DFT results

rev-vdW-DF2//r²SCAN+rVV10 run on O/Ru(10-10) with 1.1 O atoms nm⁻² adsorbed on the originally clean surface, reaction 1/2 O2(g) → O(surface), A = 0.92 nm² per surface cell (remark: r2SCAN+rVV10 missed its lab check; its electronic state is in doubt; r2SCAN+rVV10's magnetism here may be an artefact) finished: mean reaction energy (from zero up to this coverage) = -2.86 eV
r²SCAN on r²SCAN+rVV10 geometries run on uncovered (111) face of aluminum, surface Al atom (bonded to 9 Al, and to Zn of the adsorbate; 0.1 Å above the adsorbate-free surface's top heavy atom; one of 3 alike) beside reacted ZnEt2 (split into C2H5Zn (on Al) and C2H5 (on Al)), surface coverage 0.91 nm⁻² (remark: other products may be lower) finished: Bader charge of Al (ground state) = 0.18 e, Bader charge of Al (with the core hole, counting its charge) = -1.30 e
DFT-r2SCAN run on Ga₂O₃ with an amorphous structure, O atom (bonded to 3 Ga; to 4 Ga without the defect; 3.96 Å from the defect) at an O vacancy holding one H (charge -1; as H on metal; the missing O was bonded to 3 Ga; nearest metals Ga at 1.1 Å, Ga at 1.6 Å, Ga at 2.5 Å, Ga at 3.1 Å and Ga at 3.4 Å) (remark: such values missed their lab check; a learned potential made the glass; metals trap two of the electrons, and in HSE06 such forms are almost never as stable as charge +1) finished: quadrupole coupling C_Q of ¹⁷O = 3.41 MHz, field-gradient asymmetry η = 0.88
r²SCAN+rVV10 run on wurtzite GaN with charge-compensating vacancies on 4.17% of cation sites and 4.17% of N sites, Ga₄₆N₄₆ cell at its equilibrium lattice parameters finished: lattice constant a = 3.188 Å, lattice constant c = 5.198 Å
HSE06-D3//r²SCAN+rVV10 run on SiHCl₃(ads) on a-SiO₂, Si-CH₃ site density 4.1 /nm², molecular adsorption, coverage 0.69 nm⁻² (remark: not checked against measurements; one small patch, and a learned potential made the glass) finished: adsorption energy (negative if bound) = -0.63 eV
r²SCAN+rVV10 run on (110) MgF₂ surface, reaction MgBr2* → Mg vacancy + MgBr2(g) at a top Mg atom (originally bonded to 5 F), A = 1.58 nm² per surface cell (remark: not checked against measurements; a state may be metastable) finished: desorption energy of the etch product = 4.32 eV
DFT-r2SCAN run on amorphous InGaZnO4, In atom (bonded to 6 O; 2.92 Å from the defect) at interstitial H (charge -1; as a hydroxyl; nearest metals Zn at 2.5 Å, Zn at 2.6 Å, In at 2.6 Å, In at 2.8 Å and Ga at 2.9 Å) (remark: such values missed their lab check, which had only other elements; a learned potential made the glass; metals trap two of the electrons, and in HSE06 such forms are almost never as stable as charge +1; includes a lasting rearrangement of the glass) finished: quadrupole coupling C_Q of ¹¹⁵In = 134 MHz, field-gradient asymmetry η = 0.57
r²SCAN-D4//ωB97X-D3(BJ) run on reaction InH₃(NH₃)(g) → InH₂(NH₃)(g) + H(g) (remark: not checked against measurements) finished: bond dissociation energy at 0 K = 3.05 eV
DFT-r2SCAN run on zircon-type hafnium silicate, Bᵢ diffusion, path: the lowest for long-range travel along one line, charge +3 (remark: not checked against measurements) finished: lowest principal value of the saddle's elastic dipole less the ground state's orientation average (positive if it expands the crystal) = -6.2 eV, middle principal value of the saddle's elastic dipole less the ground state's orientation average (positive if it expands the crystal) = 4.9 eV, highest principal value of the saddle's elastic dipole less the ground state's orientation average (positive if it expands the crystal) = 8.0 eV
DFT-r2SCAN run on wurtzite AlN (P63mc), In on Al's site, charge 0, atom: Al with 4 N at 1.89 to 1.92 Å, 5.0 Å from the defect finished: Bader charge of Al (ground state) = 2.40 e, change in the Bader charge of Al (from the perfect crystal) = 0.00 e
DFT-HSE06 run on Si2ON2 (Cmc21), interstitial Mo (remark: a lower state may be missing; this method missed its lab check on levels) finished: zero phonon line (electron capture at charge +2) = 3.94 eV, relaxation energy (electron capture at charge +2) = 1.63 eV, mean phonon energy (electron capture at charge +2) = 61 meV, lower bound on the Huang Rhys factor (electron capture at charge +2) = 26.7, classical barrier to nonradiative capture (electron capture at charge +2) = 0.81 eV, emission peak if radiative (electron capture at charge +2) = 2.31 eV
LAK on r²SCAN geometries run on a-GaZnO (Ga:Zn = 5:1), Zn atom (bonded to 4 O; 2.86 Å from the defect) at an O vacancy (charge +2; the missing O was bonded to 1 Ga and 2 Zn; nearest metals Ga at 2.3 Å, Zn at 2.9 Å, Ga at 2.9 Å, Zn at 2.9 Å and Ga at 3.3 Å) (remark: such values missed their lab check; a learned potential made the glass; the sign means little, as η is near 1) finished: quadrupole coupling C_Q of ⁶⁷Zn = -24.6 MHz
r²SCAN+rVV10 run on dimer-reconstructed Si(100)-(2×1) surface with each dimer atom capped by one Cl, etch step (*Si)2(*SiCl)GeCl → the surface without it + GeCl2(g) (GeCl2 leaving, with its neighbour's Cl; Ge in place of the reacting Si atom), A = 1.18 nm² per surface cell (remark: the saddle covers only part of the step) finished: zero-point correction to the activation barrier = -0.06 eV
CCSD(T)//ωB97X-D3(BJ) run on gaseous TiHF3, name: trifluorohydridotitanium (remark: not checked against measurements) finished: vertical ionization energy = 12.42 eV, adiabatic ionization energy (the cation is rearranged) = 9.53 eV, vertical electron affinity = 0.83 eV, adiabatic electron affinity = 1.58 eV, anion vertical detachment energy = 2.25 eV
r²SCAN+rVV10 run on single Cu adatom on the W_0.75Zn_0.25 top layer of W(110) (remark: the added element's arrangement is assumed) finished: energy change on exchange with a surface atom = -0.175 eV
DFT-r2SCAN run on a-In–Ga–Zn–O with cation ratio In:Ga:Zn = 2:1:1, O atom (bonded to 2 In and 2 Zn; 3.32 Å from the defect) at interstitial H (charge -1; as a hydroxyl; nearest metals Ga at 2.3 Å, Zn at 2.5 Å, In at 2.7 Å, In at 2.8 Å and Zn at 2.8 Å) (remark: such values missed their lab check; a learned potential made the glass; it may ionize in a larger cell; metals trap two of the electrons, and in HSE06 such forms are almost never as stable as charge +1; includes a lasting rearrangement of the glass; the sign means little, as η is near 1) finished: quadrupole coupling C_Q of ¹⁷O = 1.50 MHz, field-gradient asymmetry η = 0.93
RPBE-D3//r²SCAN+rVV10 run on acetic acid adsorbed on bare wurtzite ZnO(10-10), coverage 0.75 per nm², reacted: split into C2H3O2 (on Zn) and H (on O), 1 O-H bond opened (remark: not checked against measurements) finished: reactive adsorption energy from the gas (negative if exothermic) = -2.09 eV
rev-vdW-DF2 run on W(C₆H₆)₂ in the solid state, molecular crystal, space group Pa-3, 4 formula units per primitive cell, hypothetical packing copied from the Cr analogue (remark: this method missed its lab check on differences between like compounds; melting and decomposition are ignored; this method overstates metal-organics' vapor pressures, on average over tenfold; the crystal wasn't fully relaxed; this functional's sublimation energies depend on the pseudopotentials) finished: log10 of the vapor pressure in Pa (25 °C) = -2.7, log10 of the vapor pressure in Pa (100 °C) = 0.7, log10 of the vapor pressure in Pa (150 °C) = 2.2, log10 of the vapor pressure in Pa (200 °C) = 3.5, sublimation temperature at a vapor pressure of 1 Torr = 419 K
r²SCAN+rVV10 run on ZrO₂:Cd (Pca2₁, 3.12% cation-site substitution, 1.56% of O sites vacant for charge balance), unstressed, one Zr₃₁CdO₆₃ special quasi-random structure, single-domain, long axis labelled 1, positive 3 along the polarization relative to the fluorite parent phase finished: clamped-ion piezoelectric constant e33 = 0.62 C/m², internal-strain part of the piezoelectric constant e33 = -2.08 C/m², clamped-ion elastic constant C33 = 413 GPa
r²SCAN+rVV10 run on InP(110) surface carrying 5.4 adsorbed hydrogen atoms per nm², with no adsorbates beforehand, A = 1.47 nm² per surface cell finished: mean Bader charge (added H bonded to 1 P) = -0.49 e, mean H-P bond length (added H bonded to 1 P) = 1.419 Å
DFT-r2SCAN run on a-In–Ga–Zn–O with cation ratio In:Ga:Zn = 5:1:6, 20 non-hydroxyl O atoms (those within 4 Å of the defect) at an O vacancy holding two H (charge +2; as one H on metal and a hydroxyl; the missing O was bonded to 2 In and 1 Ga; nearest metals Ga at 1.7 Å, In at 2.1 Å, Zn at 3.2 Å, In at 3.3 Å and Zn at 3.4 Å) (remark: not checked against measurements; a learned potential made the glass; without the cell's charged background, about 0.2 eV higher per unit of positive charge) finished: mean initial-state O 1s binding-energy shift (relative to the same atoms without the defect) = 0.00 eV
binary-encounter-Bethe (BEB) theory on Hartree-Fock orbitals with an ωB97M-V threshold run on gaseous GaCl(AsH3), name: (arsine)chlorogallium (remark: not checked against measurements) finished: total electron-impact ionization cross section at 10 eV = 0.168 Å², total electron-impact ionization cross section at 12 eV = 0.784 Å², total electron-impact ionization cross section at 15 eV = 2.57 Å², total electron-impact ionization cross section at 20 eV = 5.66 Å², total electron-impact ionization cross section at 30 eV = 9.20 Å², total electron-impact ionization cross section at 50 eV = 11.6 Å²
r²SCAN+rVV10 run on amorphous sp²-bonded BN, one N2 molecule, at one cell's bottleneck, in a ring of 9 B and 9 N atoms, centred 2.13 Å from the nearest atom of the undisturbed glass, closest contact N to N 2.48 Å (remark: not checked against measurements; the glass is a bond-switching model; for the intact gas, which may also react with the glass) finished: barrier to permeation (highest point of the easiest path through the glass, relative to the free gas) = 1.17 eV, barrier to diffusion (highest point of the easiest path through the glass, relative to the lowest site) = 1.31 eV, zero-point correction to the barrier to permeation = 0.05 eV
B2GP-PLYP-D3(BJ)//ωB97X-D3(BJ) run on gas-phase dissociative electron attachment e⁻ + HfF4(PMe3) → HfF4⁻ + PMe3 (remark: not checked against measurements) finished: thermochemical threshold energy at 0 K = 0.62 eV